Simulation summary

rev-vdW-DF2 run on antiparallel bilayer of H-WTe2 on GaS in AbbA AcA stacking, stacking written from the bottom layer up, anion sites capitalized, lattice mismatch fully accommodated by strain (remark: not checked against measurements; sensitive to the choice of valence shells) finished: total energy relative to the AbbA BaB-stacked bilayer = 72.16 meV per unit cell, interlayer distance between facing atomic planes = 3.941 Å